trigonal MoO6Ta2 (P-31m) / r²SCAN+U (remark: without LO-TO splitting) / highest phonon wavenumber at q = 0 (without LO–TO splitting) 714 1/cm
Rb2TiSi3O9 (P63/m) / r2SCAN / Rb root mean square displacement (1D RMSD) at 298 K 0.119 Å / Ti root mean square displacement (1D RMSD) at 298 K 0.067 Å / Si root mean square displacement (1D RMSD) at 298 K 0.066 Å / O root mean square displacement (1D RMSD) at 298 K 0.098 Å
Nd2Ru2O7 (Fd-3m) / PBEsol+U / high-frequency relative permittivity 7.52 / ionic part of the relative permittivity 12.8 / refractive index n 2.74 / n_max − n_min 0.000 / normal-incidence reflectivity from ε_∞ 0.217 / electronic polarisability 22.6 Å³ per formula unit
wakefieldite (O4VY), hole transport / PBEsol on HSE06 bands (remark: At their thermal speed the carriers would travel less than 0.5 nm between collisions, so transport in bands, which the calculation assumes, doesn't hold) / carrier drift mobility in the a direction at room temperature 3.5 cm²/(V s) / carrier drift mobility in the c direction at room temperature 1.5 cm²/(V s)
rhombohedral BaO24P6Ti4 (R-3), electrons as charge carriers / r²SCAN with spin–orbit coupling (remark: The electrons are so heavy that they may hop rather than move in bands, which the calculation assumes) / maximum power factor per unit relaxation time (PF/τ) at room temperature 2.7 ×10¹⁰ W/(m K² s) / maximum power factor per unit relaxation time (PF/τ) at 600 K 3.1 ×10¹⁰ W/(m K² s) / maximum power factor per unit relaxation time (PF/τ) at 900 K 3.1 ×10¹⁰ W/(m K² s)
monoclinic BaP3Pt2 (P2_1/c), electrons as charge carriers / r²SCAN with spin–orbit coupling (remark: The undoped crystal's own electrons and holes change the coefficient by 10 μV/K or more up to 10¹⁸ per cm³ at 300 K, up to 10²⁰ at 600 K and up to 10²⁰ at 900 K, and the second set's often at heavier doping and lower temperature too. Those values, of which some even have their sign reversed, hang on the gap, and on giving electrons and holes the same relaxation time. r2SCAN usually makes a gap too narrow. HSE06 gives these bands a gap of 0.46 eV) / maximum power factor per unit relaxation time (PF/τ) at room temperature 9.9 ×10¹⁰ W/(m K² s) / maximum power factor per unit relaxation time (PF/τ) at 600 K 22 ×10¹⁰ W/(m K² s) / maximum power factor per unit relaxation time (PF/τ) at 900 K 29 ×10¹⁰ W/(m K² s)
tetragonal F6Fe2Mn (P4_2/mnm) / r²SCAN+U (remark: without LO-TO splitting) / highest phonon wavenumber at q = 0 (without LO–TO splitting) 494 1/cm
ferroelectric CsH2O4P / r2SCAN / maximum polar LO phonon wavenumber 3044 1/cm